W5B2S (001) surface in I4/mcm, no. 140
functional: r2SCAN meta-GGA
vacuum work function: 4.7 eV

Li3Cd28VSe32 in P-42m, no. 111
functional: r2SCAN+rVV10
E_f: -0.7 eV/atom

AgW2Se2S2I in Pc
functional: r2SCAN+rVV10
computed min. direct gap: 0.95 eV

Ca8La8CuFe8Ta7O48 in P1, no. 1
functional: r2SCAN+U
maximum on-site magnetic moment: 3.93 μ_B
saturation magnetic polarisation J_s: 0.09 T
FM stabilisation energy against the most favourable competing order: -33 meV per magnetic atom

wurtzite boron monoarsenide in P63mc, no. 186
functional: r2SCANh
total magnetic moment per atom: 0.0 μB per atom

Sc3GeS2 (010) surface in Immm, no. 71
functional: r2SCAN meta-GGA
surface energy γ: 0.8 J m-2

Cs3Ga9Al4As10 in Pm-3
functional: r2SCAN+rVV10
E_f: -0.4 eV/atom

GdAlO3 (gadolinium orthoaluminate) in R-3c, no. 167
functional: a learned potential, harmonic, on a structure that the potential relaxed and DFT didn't
MLIP-predicted lowest ω_opt(Γ) (< 0 if imaginary): 40 cm⁻¹
highest zone-centre mode wavenumber from an ML force field neglecting LO/TO splitting: 794 cm⁻¹
lowest cell-doubling zone-boundary phonon frequency (MLIP, imaginary modes shown as negative): 59 cm⁻¹
most negative phonon frequency (MLIP, 0 if no imaginary modes): 0 cm⁻¹
highest phonon wavenumber calculated with a machine-learning force field: 796 cm⁻¹
MLIP-predicted mean phonon wavenumber: 395 cm⁻¹

Cu3Sn (30-31) surface in P63/mmc, no. 194
functional: r2SCAN+rVV10
surface energy γ: 1.3 J m-2

K3BiO in Cm, (001) surface
functional: r2SCAN+rVV10
remark: may be polar
surface energy γ: 0.3 J m-2

TiSi2AsPS2 in Pnma, no. 62
functional: r2SCAN meta-GGA
computed min. direct gap: 0.11 eV
bandgap calculated with spin–orbit coupling (SOC): 0.07 eV

MoB2O6 in Pmn21, no. 31
functional: r2SCAN meta-GGA
bulk modulus B_0: 22 GPa

BiTaSe2 in P-6m2, no. 187
functional: r2SCAN+rVV10
bulk modulus B_0: 80 GPa

AgHfIrS4 in Imma
functional: G0W0 with spin-orbit coupling
computed energy band gap: 1.3 eV

Fe3Pt5Al in C2, no. 5
functional: r2SCAN meta-GGA
bulk modulus B_0: 213 GPa

Ba2P (0001) surface in P63/mmc, no. 194
functional: r2SCAN+rVV10
vacuum work function: 3.0 eV